Computed values

* Ta2Si (space group I4/mcm), +2.4% biaxial strain in the (110) plane: r²SCAN lattice parameter a 6.196 Å, cell parameter along the c axis 5.165 Å, crystallographic density Dx 13.07 g cm⁻³, mean distance to the closest neighbouring atom 2.629 Å, minimum distance from Ta to its nearest neighbors 2.625 Å, maximum distance from Ta to its first-shell neighbors 3.339 Å [experiment: unstrained Ta2Si (C16, I4/mcm): a = 6.142, c = 5.029 Å; unstrained Ta2Si (tetragonal, I4/mcm): density 13.54 g/cm³ (X-ray density)]